SCAN gives cubic CdLi₃ in Fm3̄m, #225 a DOS within ~0.2 eV of E_F of 0.431 states/eV per atom and a ⟨v_F⟩ of 8.157 10⁵ m/s.
WC predicts that orthorhombic ZrHf₂Lu in Pmm2, #25 has a DOS within ~0.2 eV of E_F of 0.770 states/eV per atom and a ⟨v_F⟩ of 2.897 10⁵ m/s.
SCAN gives rhombohedral ordered In₀.₈Ga₀.₂As₀.₂Sb₀.₈ in R3̄m, #166 a DOS within ~0.2 eV of E_F of 0.573 states/eV per atom.
PBE gives rhombohedral NiCo₃Si₄ in R3, #146 (under uniaxial strain of -3% in the [11̄00] direction) a DOS within ~0.2 eV of E_F of 0.406 states/eV per atom, a strain energy of 9.484 meV per atom and an applied uniaxial stress (σ > 0 for tension) of -9.297 GPa.
r²SCAN+rVV10 gives orthorhombic Sn₂Au₃Pd₃ in Pmm2, #25 a DOS within ~0.2 eV of E_F of 0.366 states/eV per atom.
r2SCAN predicts that cubic Hf₄CN₃ in Pm3̄m, #221 ((001) in-plane biaxial strain of +0.5%) has a DOS within ~0.2 eV of E_F of 0.260 states/eV per atom, a strain energy of 1.081 meV per atom and an avg. in-plane stress (+ = tension) of 3.262 GPa.
PBE predicts that hexagonal Co₃Ti₃GeSi₂ in P6̄2m, #189 ((0001) in-plane biaxial strain of -1.6%) has a DOS within ~0.2 eV of E_F of 0.703 states/eV per atom, a strain energy of 6.693 meV per atom and an avg. in-plane stress (+ = tension) of -4.800 GPa.
WC gives rutile NbO₂ (at 6 GPa) a DOS within ~0.2 eV of E_F of 0.476 states/eV per atom.
r2SCAN gives W2RuPt in Pmm2 a DOS within ~0.2 eV of E_F of 0.733 states/eV per atom and a ⟨v_F⟩ of 4.411 10⁵ m/s.
PBEsol predicts that monoclinic MoW₂Si₆ in C2/m, #12 ((001) in-plane biaxial strain of +0.5%) (remark: doubtful: the average over energy may be far from the value at the Fermi level itself, and can even change the other way) has a DOS within ~0.2 eV of E_F of 0.088 states/eV per atom.
LDA gives tetragonal ordered NiSe₀.₂₅Te₀.₇₅ in P4mm, #99 a DOS within ~0.2 eV of E_F of 0.877 states/eV per atom, a G_VRH of 27.50 GPa and a Young's modulus (Voigt–Reuss–Hill average) of 70.99 GPa.
LDA predicts that tetragonal Zn₂NaGe₂ in I4/mmm, #139 (under uniaxial strain of +2% in the [001] direction) has a DOS within ~0.2 eV of E_F of 0.181 states/eV per atom, a strain energy of 2.566 meV per atom and an applied uniaxial stress (σ > 0 for tension) of 2.485 GPa.
WC predicts that WLi in Pmma has a DOS within ~0.2 eV of E_F of 0.667 states/eV per atom and a ⟨v_F⟩ of 4.463 10⁵ m/s.
r2SCAN gives tetragonal AgHf in P4/nmm, #129 a DOS within ~0.2 eV of E_F of 0.509 states/eV per atom and a ⟨v_F⟩ of 4.633 10⁵ m/s.
PBEsol gives cubic Se in Pm3̄m, #221 (biaxially strained by +3.6% in the (001) plane, cell otherwise fixed) a DOS within ~0.2 eV of E_F of 0.527 states/eV per atom and an avg. in-plane stress (+ = tension) of 5.730 GPa.
PBEsol predicts that cubic FeTiLa₂O₆ in Fm3̄m, #225 has a DOS within ~0.2 eV of E_F of 0.274 states/eV per atom, a spin polarisation near the Fermi level of -99.85 % and a highest spin magnetic moment among all atomic sites of 3.608 μ_B.